Computed values

BaTiPt [P4/nmm] was studied in MS-PBEl, where its calculated band gap equals 0.00 eV.
Within optPBE-vdW, V5W4Cr [P4/mmm] is found to have a calculated band gap of 0.00 eV.
orthorhombic Al1 Co1 Nb1 [Pnma, no. 62] was studied in HSE06, where its calculated band gap equals 0.00 eV.
Within HSE06, stannite Cu$_{2}$HgSiTe$_{4}$(100) surface [I$\bar{4}$2m, no. 121] (12.2 Å thin film) is found to have a calculated band gap of 0.38 eV.